Computed values

KTlFe2Br8 in P-1 by r2SCAN+U+rVV10 => E_f -0.92 eV atom⁻¹
C₈H₁₀N₄OS₂ in P2₁ by r2SCAN+rVV10 => E_f -0.06 eV atom⁻¹
Ba₃SnBr₂ in Immm by r2SCAN+rVV10 => E_f -1.64 eV atom⁻¹
Mg3WPt12 in P4/mmm by DFT (r2SCAN) => E_f -0.55 eV atom⁻¹
PrSI in R3̄m by r2SCAN+rVV10 => E_f -2.08 eV atom⁻¹
Ba₆BiTe₂At₃ in C2/m by r2SCAN+rVV10 => E_f -1.68 eV atom⁻¹
Y3Pd2Sn3 in P-62m by DFT (r2SCAN) => E_f -0.88 eV atom⁻¹
CaScPt2Zn2 in P-3m1 by DFT (r2SCAN) => E_f -0.86 eV atom⁻¹
HoAlGe in Cmcm by DFT (r2SCAN) => E_f -0.73 eV atom⁻¹
LiMgPtSb in F-43m by DFT (r2SCAN) => E_f -0.66 eV atom⁻¹
CoPdGa2 in P4/mmm by DFT (r2SCAN) => E_f -0.38 eV atom⁻¹
MnNi₁₂Ga₃ in P4/mmm by DFT (r2SCAN) => E_f -0.25 eV atom⁻¹